Simulation summary

Nb₂Se₅ (space group I4/mmm) by PBE => DOS within ~0.2 eV of E_F 0.548 states/eV per atom
Al3InAs4 (space group P-43m) by PBE (remark: without LO-TO splitting) => ω_max(Γ) 351 cm-1
Cd₂ZnS₂Se (space group I4̄m2) by PET-OMAD-S (machine-learned potential) => mean atomic volume 23.8 A^3/atom
TiNbN2 (space group R-3m) by r2SCAN => mean atomic volume 10.1 A^3/atom
Pd₃Pt₃GeSi₂ (space group P6̄), on the lattice of Pd3Ni3GeSi2 by PBEsol => nearest-neighbor distance averaged over all atoms 2.354 Å, mean bond length between the Pt site and its 4 nearest neighbours 2.333 Å
Zr₂MoRu₃Si₃ (space group Amm2), +1% uniaxial strain along [100] by r2SCAN => DOS within ~0.2 eV of E_F 0.541 states/eV per atom, strain energy 0.665 meV per atom, uniaxial stress (tension positive) 1.342 GPa
WO₂, 2D sheet by PBE => computed lowest direct band-gap energy E_dir 1.884 eV
Li₃Ag₃Sn₂ (space group Pmm2) by PBEsol => DOS within ~0.2 eV of E_F 0.252 states/eV per atom, G_Hill 29.56 GPa, E_Hill 76.52 GPa
Mn3Rh2Al3 (space group P-6m2) by SevenNet-0 (machine-learned potential) => lowest optical phonon frequency at Γ (imaginary shown as negative) -80.46 cm-1
Cs₂SnPbCl₆ (space group P4/mmm), -1% biaxial strain in the (001) plane by PBE => direction-averaged hole mass m_h (harmonic mean) 0.131 m_0, strain energy 1.583 meV per atom, avg. in-plane stress (+ = tension) -0.713 GPa
ThRu3Si2 (space group P6/mmm) by PBEsol => lowest optical phonon frequency at Γ (imaginary shown as negative) -52.38 cm-1
Nb₂WMo₂ (space group R3̄m), -1% biaxial strain in the (0001) plane by r2SCAN (remark: doubtful) => strain energy 3.142 meV per atom